Relaxed structures from a DFT study of the reaction CCTBA → CO* + C11H10Co2O5* (dissociative adsorption) on bare W(110)

They can include metastable forms and reference structures, such as a clean host or a free molecule. Learned potentials proposed many of the starting structures, and made any amorphous part.

A slab (C12Co2H10O6W64), relaxed in r2SCAN+rVV10 with the first 32 atoms held:
94
Lattice="10.9511 0 0 -3.6504 10.3248 0 0 0 27.5" pbc="T T F"
W 0.913 1.291 6
W 3.65 1.291 6
W 6.388 1.291 6
W 9.126 1.291 6
W 0 3.872 6
W 2.738 3.872 6
W 5.475 3.872 6
W 8.213 3.872 6
W -0.913 6.453 6
W 1.825 6.453 6
W 4.563 6.453 6
W 7.301 6.453 6
W -1.825 9.034 6
W 0.913 9.034 6
W 3.65 9.034 6
W 6.388 9.034 6
W 0 0 8.235
W 2.738 0 8.235
W 5.476 0 8.235
W 8.213 0 8.235
W -0.913 2.581 8.235
W 1.825 2.581 8.235
W 4.563 2.581 8.235
W 7.301 2.581 8.235
W -1.825 5.162 8.235
W 0.913 5.162 8.235
W 3.65 5.162 8.235
W 6.388 5.162 8.235
W -2.738 7.744 8.235
W 0 7.744 8.235
W 2.738 7.744 8.235
W 5.475 7.744 8.235
W 3.696 9.068 10.422
W 0.913 1.273 10.455
W 3.627 1.294 10.483
W 6.389 1.297 10.489
W 9.13 1.306 10.456
W -0.003 3.847 10.454
W 2.736 3.853 10.497
W 5.462 3.876 10.505
W 8.182 3.889 10.48
W 1.816 6.444 10.454
W 4.588 6.443 10.488
W -0.905 6.454 10.481
W 7.298 6.46 10.488
W -1.81 9.019 10.482
W 0.914 9.04 10.469
W 6.391 9.046 10.478
W 2.735 7.842 12.545
W 0.018 0.005 12.598
W 5.428 0.021 12.62
W -0.892 2.568 12.587
W 9.093 5.143 12.639
W 0.861 5.174 12.623
W -2.722 7.739 12.614
W -0.885 10.311 12.617
W 7.401 2.519 12.665
W -0.004 7.737 12.742
W 5.483 7.722 12.708
W 4.587 10.299 12.723
W 1.817 2.585 12.759
W 4.638 2.591 12.762
W 3.546 5.173 12.768
W 6.372 5.2 12.881
C 2.07 6.518 13.972
C 3.176 3.631 14.196
C 4.351 8.635 14.284
C 6.004 2.845 14.389
O 0.771 6.396 14.391
H -1.638 5.766 14.55
O 2.152 3.034 14.748
Co 3.76 6.953 14.771
O 4.232 9.812 14.771
O 7.087 2.455 14.859
Co 4.82 4.195 14.914
H 8.78 4.021 15.014
C 6.432 5.631 14.999
C 8.93 5.051 15.335
H 8.128 7.7 15.281
C 5.235 6.043 15.605
C 7.67 5.662 15.936
H -1.185 5.065 16.038
C 7.955 7.144 16.219
C 3.024 7.355 16.307
C 4.478 3.648 16.549
H 5.271 6.205 16.682
H 7.118 7.629 16.723
H -2.097 7.253 16.83
H 7.258 3.853 17.072
C 7.423 4.915 17.258
O 2.509 7.65 17.284
O 4.216 3.286 17.6
H 6.575 5.312 17.814
H 8.305 5.016 17.895

A slab (C12Co2H10O6W64), relaxed in r2SCAN+rVV10 with the first 32 atoms held:
94
Lattice="10.9511 0 0 -3.6504 10.3248 0 0 0 27.5" pbc="T T F"
W 0.913 1.291 6
W 3.65 1.291 6
W 6.388 1.291 6
W 9.126 1.291 6
W 0 3.872 6
W 2.738 3.872 6
W 5.475 3.872 6
W 8.213 3.872 6
W -0.913 6.453 6
W 1.825 6.453 6
W 4.563 6.453 6
W 7.301 6.453 6
W -1.825 9.034 6
W 0.913 9.034 6
W 3.65 9.034 6
W 6.388 9.034 6
W 0 0 8.235
W 2.738 0 8.235
W 5.476 0 8.235
W 8.213 0 8.235
W -0.913 2.581 8.235
W 1.825 2.581 8.235
W 4.563 2.581 8.235
W 7.301 2.581 8.235
W -1.825 5.162 8.235
W 0.913 5.162 8.235
W 3.65 5.162 8.235
W 6.388 5.162 8.235
W -2.738 7.744 8.235
W 0 7.744 8.235
W 2.738 7.744 8.235
W 5.475 7.744 8.235
W 3.686 9.062 10.426
W 0.91 1.276 10.462
W 3.63 1.299 10.482
W 6.392 1.298 10.482
W 9.124 1.309 10.459
W 0.006 3.839 10.454
W 2.741 3.856 10.492
W 5.479 3.88 10.503
W 8.2 3.889 10.472
W -0.907 6.449 10.494
W 1.809 6.446 10.465
W 4.566 6.448 10.493
W 7.287 6.469 10.471
W -1.811 9.017 10.484
W 0.914 9.037 10.475
W 6.387 9.047 10.48
W 5.43 0.043 12.608
W -0.904 2.581 12.597
W 0.885 5.146 12.639
W 9.093 5.153 12.597
W 8.203 7.708 12.633
W 2.74 7.854 12.585
W -3.624 10.319 12.595
W -0.883 10.283 12.615
W 7.393 2.525 12.704
W 1.795 2.589 12.748
W 4.562 2.606 12.738
W 3.561 5.212 12.726
W 5.495 7.695 12.709
W 4.581 10.306 12.724
W 6.376 5.113 12.755
W -0.014 7.73 12.758
C 2.083 6.471 13.993
C 3.285 3.293 14.297
C 6.466 3.649 14.323
C 4.438 8.658 14.258
O 0.767 6.399 14.379
O 7.268 2.772 14.791
O 2.171 2.926 14.806
O 4.408 9.841 14.763
Co 3.707 7.005 14.862
Co 4.789 4.188 14.957
H 6.969 7.96 15.506
H 7.849 5.592 15.703
C 5.075 5.963 15.994
C 3.856 5.475 16.133
C 2.883 7.877 16.123
C 4.915 3.087 16.318
C 6.628 7.878 16.543
C 7.457 5.544 16.722
H 5.801 8.576 16.68
H 3.122 5.231 16.888
C 6.224 6.44 16.869
O 2.296 8.449 16.917
H 7.238 4.501 16.955
O 4.955 2.34 17.179
H 7.449 8.18 17.198
H 8.234 5.894 17.405
C 5.715 6.373 18.32
H 4.838 7.009 18.456
H 5.449 5.35 18.593
H 6.496 6.719 19

A slab (C12Co2H10O6W64), relaxed in r2SCAN+rVV10 with the first 32 atoms held:
94
Lattice="10.9511 0 0 -3.6504 10.3248 0 0 0 27.5" pbc="T T F"
W 0.913 1.291 6
W 3.65 1.291 6
W 6.388 1.291 6
W 9.126 1.291 6
W 0 3.872 6
W 2.738 3.872 6
W 5.476 3.872 6
W 8.213 3.872 6
W -0.913 6.453 6
W 1.825 6.453 6
W 4.563 6.453 6
W 7.301 6.453 6
W -1.825 9.034 6
W 0.913 9.034 6
W 3.65 9.034 6
W 6.388 9.034 6
W 0 0 8.235
W 2.738 0 8.235
W 5.476 0 8.235
W 8.213 0 8.235
W -0.913 2.581 8.235
W 1.825 2.581 8.235
W 4.563 2.581 8.235
W 7.301 2.581 8.235
W -1.825 5.162 8.235
W 0.913 5.162 8.235
W 3.65 5.162 8.235
W 6.388 5.162 8.235
W -2.738 7.744 8.235
W 0 7.744 8.235
W 2.738 7.744 8.235
W 5.476 7.744 8.235
W 5.513 3.898 10.445
W -1.833 9.014 10.449
W 0.923 1.281 10.492
W 3.649 1.277 10.475
W 6.384 1.286 10.52
W 9.115 1.302 10.48
W 0.012 3.858 10.481
W 2.736 3.872 10.48
W 8.208 3.886 10.482
W -0.908 6.441 10.479
W 1.822 6.452 10.475
W 4.576 6.459 10.477
W 7.309 6.467 10.455
W 0.894 9.031 10.471
W 3.622 9.041 10.482
W 6.378 9.038 10.47
W -0.898 2.559 12.621
W 4.545 2.724 12.606
W -1.814 5.145 12.614
W 0.926 5.12 12.643
W 3.586 5.202 12.626
W 5.469 7.72 12.629
W 8.21 7.739 12.599
W -0.007 7.759 12.622
W 2.713 7.76 12.629
W 7.291 10.31 12.616
W 1.808 2.561 12.747
W 6.39 5.193 12.727
W 4.638 10.24 12.694
W -0.925 10.274 12.662
W 7.337 2.549 12.765
W 1.789 10.319 12.806
C 3.934 1.292 13.992
C 7.021 0.738 14.231
C 6.037 3.531 14.188
O 2.618 1.226 14.37
O 8.008 0.166 14.801
Co 5.596 1.81 14.805
O 6.143 4.694 14.753
H 3.837 4.625 15.427
H 2.613 3.382 15.766
O 2.865 8.248 16.131
C 3.268 4.129 16.218
C 2.352 9.248 16.337
C 6.314 1.957 16.594
C 5.052 2.396 16.635
H 2.647 4.886 16.703
C -0.244 10.249 16.71
Co 5.133 0.427 16.79
O -1.322 9.883 16.771
H 7.321 2.176 16.915
H 5.785 4.983 17.061
C 4.207 3.493 17.246
C 5.146 4.558 17.833
H 2.642 2.168 17.995
H 4.554 5.362 18.276
C 3.343 2.912 18.375
C 5.387 0.257 18.508
H 5.776 4.126 18.614
H 2.768 3.72 18.832
H 3.957 2.454 19.152
O 5.583 0.147 19.629

A slab (C12Co2H10O6W64), relaxed in r2SCAN+rVV10 with the first 32 atoms held:
94
Lattice="10.9511 0 0 -3.6504 10.3248 0 0 0 27.5" pbc="T T F"
W 0.913 1.291 6
W 3.65 1.291 6
W 6.388 1.291 6
W 9.126 1.291 6
W 0 3.872 6
W 2.738 3.872 6
W 5.475 3.872 6
W 8.213 3.872 6
W -0.913 6.453 6
W 1.825 6.453 6
W 4.563 6.453 6
W 7.301 6.453 6
W -1.825 9.034 6
W 0.913 9.034 6
W 3.65 9.034 6
W 6.388 9.034 6
W 0 0 8.235
W 2.738 0 8.235
W 5.476 0 8.235
W 8.213 0 8.235
W -0.913 2.581 8.235
W 1.825 2.581 8.235
W 4.563 2.581 8.235
W 7.301 2.581 8.235
W -1.825 5.162 8.235
W 0.913 5.162 8.235
W 3.65 5.162 8.235
W 6.388 5.162 8.235
W -2.738 7.744 8.235
W 0 7.744 8.235
W 2.738 7.744 8.235
W 5.475 7.744 8.235
W 9.143 1.29 10.45
W 0.006 3.898 10.447
W 3.605 9.007 10.437
W 0.913 1.282 10.493
W 3.649 1.269 10.452
W 6.373 1.306 10.489
W 2.764 3.853 10.497
W 5.485 3.882 10.472
W 8.225 3.888 10.486
W 1.834 6.439 10.471
W 4.556 6.449 10.497
W -0.905 6.46 10.468
W 7.323 6.452 10.485
W -1.851 9.031 10.471
W 0.901 9.027 10.496
W 6.375 9.029 10.466
W -0.877 2.604 12.628
W 1.838 2.629 12.593
W 0.917 5.176 12.614
W -0.016 7.743 12.603
W 5.508 7.717 12.606
W 8.176 7.774 12.602
W 4.557 10.24 12.587
W 10.944 0.006 12.732
W 5.471 0.057 12.722
W 7.408 2.524 12.698
W -1.765 5.135 12.737
W 6.397 5.119 12.743
W 3.577 5.248 12.749
W -0.932 10.306 12.682
W 4.539 2.603 12.824
W 2.719 7.788 12.789
C 8.968 1.238 13.989
C 3.505 1.467 14.077
C 4.748 4.204 14.308
C 2.85 9.54 14.331
O 10.275 1.327 14.382
C 7.629 4.654 14.368
Co 6.332 3.36 14.744
O 2.836 0.743 14.84
O 8.736 5.001 14.849
O 2.886 8.338 14.803
Co 7.307 0.866 14.892
O 3.91 4.981 14.855
C 7.444 2.679 16.084
C 4.417 10.293 16.189
C 6.259 2.139 16.279
H 4.418 0.065 16.372
H 3.533 2.521 16.522
H 8.372 2.998 16.534
O 4.981 9.699 16.985
C 4.912 0.271 17.319
C 5.359 1.732 17.42
C 4.133 2.656 17.421
H 2.105 9.912 17.426
H 4.432 3.705 17.475
H 4.204 0.061 18.124
H 3.51 2.426 18.288
H 7.044 1.303 18.736
C 6.152 1.932 18.721
H 6.458 2.973 18.836
H 5.529 1.66 19.576

A slab (C12Co2H10O6W64), relaxed in r2SCAN+rVV10 with the first 32 atoms held:
94
Lattice="10.9511 0 0 -3.6504 10.3248 0 0 0 27.5" pbc="T T F"
W 0.913 1.291 6
W 3.65 1.291 6
W 6.388 1.291 6
W 9.126 1.291 6
W 0 3.872 6
W 2.738 3.872 6
W 5.475 3.872 6
W 8.213 3.872 6
W -0.913 6.453 6
W 1.825 6.453 6
W 4.563 6.453 6
W 7.301 6.453 6
W -1.825 9.034 6
W 0.913 9.034 6
W 3.65 9.034 6
W 6.388 9.034 6
W 0 0 8.235
W 2.738 0 8.235
W 5.476 0 8.235
W 8.213 0 8.235
W -0.913 2.581 8.235
W 1.825 2.581 8.235
W 4.563 2.581 8.235
W 7.301 2.581 8.235
W -1.825 5.162 8.235
W 0.913 5.162 8.235
W 3.65 5.162 8.235
W 6.388 5.162 8.235
W -2.738 7.744 8.235
W 0 7.744 8.235
W 2.738 7.744 8.235
W 5.475 7.744 8.235
W 6.399 1.307 10.445
W 8.239 3.909 10.439
W -0.916 6.445 10.45
W 0.913 1.29 10.503
W 3.643 1.276 10.488
W 9.136 1.308 10.453
W 0.022 3.868 10.452
W 2.768 3.852 10.505
W 5.496 3.888 10.457
W 1.811 6.447 10.469
W 4.561 6.449 10.511
W 7.284 6.472 10.467
W -1.819 9.023 10.478
W 0.899 9.025 10.476
W 3.642 9.018 10.498
W 6.362 9.05 10.502
W 7.355 2.604 12.516
W 5.495 0.053 12.636
W -1.809 5.183 12.568
W 0.91 5.162 12.618
W 3.585 5.201 12.612
W 8.191 7.718 12.605
W -3.612 10.265 12.597
W 1.723 2.597 12.668
W 9.991 2.584 12.749
W -0.002 7.73 12.664
W 5.534 7.669 12.737
W 6.386 5.096 12.778
W 2.68 7.732 12.756
W -0.947 10.277 12.812
W 4.561 10.299 12.843
W 4.581 2.566 12.862
C 1.178 9.027 14.038
C 3.243 1.836 14.077
C 8.573 1.546 14.154
C 6.039 3.333 14.22
C 4.505 8.726 14.383
O -0.132 8.945 14.424
O 2.185 1.373 14.603
Co 6.642 1.542 14.58
O 9.493 2.234 14.765
O 6.301 4.469 14.786
O 5.286 7.861 14.862
Co 2.846 9.36 14.9
C 7.079 0.506 16.142
H 3.836 3.041 16.166
C 2.583 8.244 16.22
C 6.012 1.281 16.307
H 3.432 0.478 16.572
H 8.003 0.358 16.69
H 5.155 3.843 17.017
C 4.407 3.054 17.093
O 2.395 7.495 17.063
C 5.064 1.702 17.37
C 3.995 0.599 17.497
H 0.798 9.965 17.754
H 3.726 3.299 17.911
H 3.299 0.877 18.291
H 6.668 2.519 18.605
C 5.869 1.781 18.682
H 6.307 0.813 18.931
H 5.202 2.081 19.493

A slab (C12Co2H10O6W64), relaxed in r2SCAN+rVV10 with the first 32 atoms held:
94
Lattice="10.9511 0 0 -3.6504 10.3248 0 0 0 27.5" pbc="T T F"
W 0.913 1.291 6
W 3.65 1.291 6
W 6.388 1.291 6
W 9.126 1.291 6
W 0 3.872 6
W 2.738 3.872 6
W 5.476 3.872 6
W 8.213 3.872 6
W -0.913 6.453 6
W 1.825 6.453 6
W 4.563 6.453 6
W 7.301 6.453 6
W -1.825 9.034 6
W 0.913 9.034 6
W 3.65 9.034 6
W 6.388 9.034 6
W 0 0 8.235
W 2.738 0 8.235
W 5.476 0 8.235
W 8.213 0 8.235
W -0.913 2.581 8.235
W 1.825 2.581 8.235
W 4.563 2.581 8.235
W 7.301 2.581 8.235
W -1.825 5.162 8.235
W 0.913 5.162 8.235
W 3.65 5.162 8.235
W 6.388 5.162 8.235
W -2.738 7.744 8.235
W 0 7.744 8.235
W 2.738 7.744 8.235
W 5.476 7.744 8.235
W 0.901 1.243 10.431
W 2.719 3.854 10.442
W 6.393 9.044 10.446
W 3.658 1.274 10.493
W 6.371 1.31 10.482
W 9.1 1.306 10.468
W -0.009 3.856 10.47
W 5.5 3.892 10.478
W 8.222 3.897 10.475
W -0.891 6.429 10.5
W 1.833 6.463 10.501
W 4.569 6.47 10.461
W 7.303 6.459 10.493
W -1.809 9.007 10.467
W 0.91 9.029 10.495
W 3.654 9.051 10.478
W 1.755 2.528 12.543
W 3.673 5.079 12.628
W -2.693 7.743 12.611
W 4.607 10.313 12.62
W 7.301 10.299 12.568
W -0.903 2.557 12.662
W 7.231 2.562 12.716
W 6.431 5.186 12.739
W 9.095 5.18 12.655
W -0.046 7.818 12.72
W 5.492 7.791 12.653
W 1.879 10.274 12.695
W 2.751 0.048 12.82
W 4.519 2.601 12.756
W 0.973 5.259 12.78
W 2.806 7.749 12.758
C 4.429 6.376 14.018
C 6.484 1.354 14.112
C 0.657 3.456 14.064
C 3.203 1.882 14.223
O -0.467 4.197 14.241
C 1.119 6.834 14.316
O 5.718 6.56 14.395
Co 2.481 3.656 14.562
O 5.942 0.481 14.832
O 2.943 0.723 14.769
O 0.238 7.585 14.831
Co 2.736 6.138 14.918
H 5.841 3.607 15.649
C 1.981 4.703 16.109
C 3.029 7.368 16.135
C 3.248 4.355 16.172
H 5.962 5.229 16.347
C 5.735 4.187 16.568
H 4.286 1.892 16.726
H 1.07 4.785 16.682
O 3.22 8.211 16.881
C 4.334 4.036 17.152
H 6.471 3.819 17.288
C 4.111 2.567 17.564
H 3.096 2.407 17.932
H 4.33 5.993 18.113
H 4.814 2.318 18.361
C 4.178 4.947 18.377
H 3.188 4.84 18.824
H 4.925 4.677 19.126

A slab (C12Co2H10O6W64), relaxed in r2SCAN+rVV10 with the first 32 atoms held:
94
Lattice="10.9511 0 0 -3.6504 10.3248 0 0 0 27.5" pbc="T T F"
W 0.913 1.291 6
W 3.65 1.291 6
W 6.388 1.291 6
W 9.126 1.291 6
W 0 3.872 6
W 2.738 3.872 6
W 5.475 3.872 6
W 8.213 3.872 6
W -0.913 6.453 6
W 1.825 6.453 6
W 4.563 6.453 6
W 7.301 6.453 6
W -1.825 9.034 6
W 0.913 9.034 6
W 3.65 9.034 6
W 6.388 9.034 6
W 0 0 8.235
W 2.738 0 8.235
W 5.476 0 8.235
W 8.213 0 8.235
W -0.913 2.581 8.235
W 1.825 2.581 8.235
W 4.563 2.581 8.235
W 7.301 2.581 8.235
W -1.825 5.162 8.235
W 0.913 5.162 8.235
W 3.65 5.162 8.235
W 6.388 5.162 8.235
W -2.738 7.744 8.235
W 0 7.744 8.235
W 2.738 7.744 8.235
W 5.475 7.744 8.235
W 0.905 1.268 10.445
W 2.729 3.826 10.442
W 6.401 9.049 10.449
W 3.661 1.268 10.497
W 6.366 1.304 10.495
W 9.107 1.302 10.473
W 0 3.862 10.48
W 5.471 3.864 10.509
W 8.192 3.897 10.494
W -0.895 6.443 10.491
W 1.821 6.444 10.481
W 4.579 6.469 10.46
W 7.304 6.481 10.463
W -1.811 9.027 10.478
W 0.93 9.012 10.486
W 3.645 9.04 10.497
W 3.62 5.185 12.55
W 0.009 0.013 12.605
W 8.248 0.038 12.606
W 1.793 2.532 12.642
W 10.029 2.58 12.612
W -1.797 5.162 12.636
W 0.057 7.704 12.635
W 8.207 7.743 12.622
W -0.939 10.29 12.603
W 7.372 2.589 12.712
W 0.901 5.139 12.708
W 2.76 7.761 12.723
W 5.525 7.798 12.661
W 1.861 10.298 12.745
W 4.507 2.516 12.843
W 6.398 5.218 12.776
C 4.54 6.293 14.049
C 3.238 3.642 14.222
O 1.87 3.903 14.276
C 6.638 3.949 14.363
O 4.253 7.551 14.426
C 4.907 1.262 14.55
Co 4.804 4.622 14.784
O 5.464 0.201 14.89
O 7.286 3.007 14.872
Co 4.027 2.528 15.759
H 1.933 6.238 15.838
C 2.39 1.984 16.172
O 1.364 1.616 16.517
H 1.201 4.783 16.525
C 5.224 4.058 16.552
C 4.027 4.588 16.584
C 1.764 5.685 16.765
H 4.037 7.243 16.914
C 4.855 1.685 17.058
H 6.141 3.919 17.103
H 1.155 6.307 17.426
C 3.085 5.354 17.454
C 3.818 6.662 17.811
O 5.359 1.13 17.92
H 4.754 6.456 18.333
H 2.308 3.607 18.501
H 3.18 7.261 18.464
C 2.827 4.54 18.73
H 3.762 4.303 19.24
H 2.199 5.12 19.41

A slab (C12Co2H10O6W64), relaxed in r2SCAN+rVV10 with the first 32 atoms held:
94
Lattice="10.9511 0 0 -3.6504 10.3248 0 0 0 27.5" pbc="T T F"
W 0.913 1.291 6
W 3.65 1.291 6
W 6.388 1.291 6
W 9.126 1.291 6
W 0 3.872 6
W 2.738 3.872 6
W 5.475 3.872 6
W 8.213 3.872 6
W -0.913 6.453 6
W 1.825 6.453 6
W 4.563 6.453 6
W 7.301 6.453 6
W -1.825 9.034 6
W 0.913 9.034 6
W 3.65 9.034 6
W 6.388 9.034 6
W 0 0 8.235
W 2.738 0 8.235
W 5.476 0 8.235
W 8.213 0 8.235
W -0.913 2.581 8.235
W 1.825 2.581 8.235
W 4.563 2.581 8.235
W 7.301 2.581 8.235
W -1.825 5.162 8.235
W 0.913 5.162 8.235
W 3.65 5.162 8.235
W 6.388 5.162 8.235
W -2.738 7.744 8.235
W 0 7.744 8.235
W 2.738 7.744 8.235
W 5.475 7.744 8.235
W 0.905 1.269 10.445
W 2.729 3.826 10.442
W 6.401 9.049 10.45
W 3.661 1.268 10.497
W 6.366 1.304 10.495
W 9.106 1.302 10.473
W 0 3.862 10.48
W 5.471 3.864 10.509
W 8.192 3.897 10.494
W -0.895 6.443 10.491
W 1.821 6.444 10.482
W 4.579 6.469 10.46
W 7.304 6.481 10.463
W -1.81 9.027 10.478
W 0.93 9.012 10.486
W 3.645 9.04 10.497
W 3.62 5.184 12.55
W 0.009 0.013 12.605
W 8.248 0.038 12.606
W 1.793 2.532 12.641
W 10.029 2.58 12.612
W -1.798 5.162 12.636
W 0.057 7.704 12.636
W 8.207 7.742 12.622
W -0.939 10.29 12.603
W 7.372 2.589 12.712
W 0.901 5.139 12.708
W 2.759 7.762 12.723
W 5.524 7.798 12.661
W 1.861 10.299 12.745
W 4.507 2.516 12.843
W 6.398 5.218 12.777
C 4.541 6.293 14.049
C 3.237 3.642 14.222
O 1.869 3.903 14.276
C 6.639 3.949 14.363
O 4.253 7.551 14.427
C 4.907 1.262 14.55
Co 4.803 4.622 14.784
O 5.465 0.203 14.89
O 7.286 3.007 14.872
Co 4.026 2.527 15.758
H 1.934 6.241 15.843
C 2.387 1.985 16.17
O 1.361 1.618 16.515
H 1.202 4.783 16.526
C 5.224 4.056 16.551
C 4.027 4.588 16.584
C 1.765 5.685 16.769
H 4.038 7.242 16.921
C 4.851 1.684 17.059
H 6.141 3.915 17.102
H 1.156 6.304 17.432
C 3.087 5.352 17.456
C 3.82 6.659 17.816
O 5.352 1.13 17.922
H 4.757 6.452 18.336
H 2.308 3.604 18.5
H 3.183 7.256 18.472
C 2.829 4.535 18.73
H 3.764 4.294 19.238
H 2.204 5.114 19.413

A slab (C12Co2H10O6W64), relaxed in r2SCAN+rVV10 with the first 32 atoms held:
94
Lattice="10.9511 0 0 -3.6504 10.3248 0 0 0 27.5" pbc="T T F"
W 0.913 1.291 6
W 3.65 1.291 6
W 6.388 1.291 6
W 9.126 1.291 6
W 0 3.872 6
W 2.738 3.872 6
W 5.475 3.872 6
W 8.213 3.872 6
W -0.913 6.453 6
W 1.825 6.453 6
W 4.563 6.453 6
W 7.301 6.453 6
W -1.825 9.034 6
W 0.913 9.034 6
W 3.65 9.034 6
W 6.388 9.034 6
W 0 0 8.235
W 2.738 0 8.235
W 5.476 0 8.235
W 8.213 0 8.235
W -0.913 2.581 8.235
W 1.825 2.581 8.235
W 4.563 2.581 8.235
W 7.301 2.581 8.235
W -1.825 5.162 8.235
W 0.913 5.162 8.235
W 3.65 5.162 8.235
W 6.388 5.162 8.235
W -2.738 7.744 8.235
W 0 7.744 8.235
W 2.738 7.744 8.235
W 5.475 7.744 8.235
W 0.905 1.27 10.446
W 2.728 3.825 10.442
W 6.403 9.049 10.448
W 3.661 1.268 10.496
W 6.367 1.305 10.495
W 9.106 1.303 10.474
W -0.001 3.862 10.481
W 5.47 3.863 10.51
W 8.191 3.898 10.496
W -0.894 6.442 10.492
W 1.82 6.443 10.481
W 4.579 6.468 10.46
W 7.304 6.481 10.464
W -1.81 9.027 10.477
W 0.93 9.011 10.484
W 3.646 9.04 10.496
W 3.614 5.181 12.547
W 0.01 0.014 12.603
W 8.25 0.041 12.604
W 1.791 2.537 12.643
W 10.028 2.582 12.613
W -1.8 5.161 12.638
W 0.058 7.703 12.634
W 8.208 7.743 12.621
W -0.938 10.29 12.6
W 7.37 2.593 12.718
W 0.9 5.137 12.712
W 2.763 7.76 12.721
W 5.531 7.8 12.656
W 1.861 10.298 12.739
W 4.506 2.518 12.841
W 6.392 5.218 12.783
C 4.547 6.286 14.039
C 3.232 3.628 14.237
O 1.869 3.893 14.305
C 6.621 3.949 14.377
O 4.272 7.554 14.406
C 4.933 1.258 14.538
Co 4.789 4.619 14.792
O 5.486 0.194 14.881
O 7.273 3.012 14.886
H 1.99 6.335 15.749
Co 4.055 2.505 15.752
C 2.491 1.744 16.095
O 1.535 1.183 16.374
C 5.148 4.118 16.586
C 3.904 4.525 16.581
H 3.277 7.205 16.592
H 1.152 4.091 16.68
C 2.432 6.531 16.729
C 4.964 1.715 17.038
H 6.042 4.035 17.185
H 1.684 7.031 17.348
C 2.86 5.226 17.409
C 1.623 4.35 17.628
O 5.509 1.182 17.887
H 1.876 3.433 18.161
H 0.901 4.906 18.23
H 4.382 6.184 18.641
C 3.51 5.54 18.766
H 3.823 4.623 19.27
H 2.791 6.056 19.406

A slab (C12Co2H10O6W64), relaxed in r2SCAN+rVV10 with the first 32 atoms held:
94
Lattice="10.9511 0 0 -3.6504 10.3248 0 0 0 27.5" pbc="T T F"
W 0.913 1.291 6
W 3.65 1.291 6
W 6.388 1.291 6
W 9.126 1.291 6
W 0 3.872 6
W 2.738 3.872 6
W 5.476 3.872 6
W 8.213 3.872 6
W -0.913 6.453 6
W 1.825 6.453 6
W 4.563 6.453 6
W 7.301 6.453 6
W -1.825 9.034 6
W 0.913 9.034 6
W 3.65 9.034 6
W 6.388 9.034 6
W 0 0 8.235
W 2.738 0 8.235
W 5.476 0 8.235
W 8.213 0 8.235
W -0.913 2.581 8.235
W 1.825 2.581 8.235
W 4.563 2.581 8.235
W 7.301 2.581 8.235
W -1.825 5.162 8.235
W 0.913 5.162 8.235
W 3.65 5.162 8.235
W 6.388 5.162 8.235
W -2.738 7.744 8.235
W 0 7.744 8.235
W 2.738 7.744 8.235
W 5.476 7.744 8.235
W 3.642 1.245 10.442
W 7.314 6.467 10.449
W -1.833 9.012 10.445
W 0.913 1.28 10.479
W 6.383 1.282 10.509
W 9.105 1.316 10.494
W 0.018 3.862 10.49
W 2.733 3.862 10.481
W 5.492 3.888 10.46
W 8.217 3.9 10.463
W -0.898 6.446 10.478
W 1.843 6.43 10.486
W 4.558 6.459 10.496
W 0.923 9.011 10.496
W 3.629 9.047 10.495
W 6.369 9.046 10.473
W 4.533 2.603 12.549
W -0.885 2.581 12.636
W 0.969 5.122 12.635
W 9.119 5.161 12.621
W -0.027 7.709 12.603
W -2.729 7.757 12.604
W 5.51 7.781 12.605
W -0.945 10.275 12.641
W 7.291 10.324 12.611
W 8.285 0.008 12.712
W 1.814 2.558 12.708
W 3.672 5.18 12.723
W 6.437 5.217 12.661
W 2.774 7.717 12.745
W 7.311 2.637 12.776
W 1.769 10.26 12.843
C 5.454 3.71 14.049
C 4.15 1.06 14.222
O 2.782 1.321 14.276
C 7.55 1.367 14.363
O 5.166 4.968 14.426
C 2.169 9.005 14.549
Co 5.717 2.039 14.783
O 8.198 0.424 14.871
O 2.726 7.945 14.89
H 2.842 3.654 15.841
Co 1.289 10.271 15.759
C -0.348 9.724 16.17
H 2.111 2.197 16.523
O -1.373 9.355 16.514
C 6.136 1.476 16.551
C 4.936 2.002 16.583
C 2.673 3.099 16.766
H 4.948 4.656 16.918
H 7.053 1.339 17.103
C 2.119 9.429 17.058
H 2.064 3.718 17.429
C 3.995 2.766 17.455
C 4.728 4.074 17.814
O 2.623 8.875 17.92
H 5.663 3.867 18.337
H 3.215 1.02 18.499
H 4.088 4.672 18.467
C 3.736 1.95 18.728
H 4.672 1.709 19.237
H 3.111 2.53 19.411
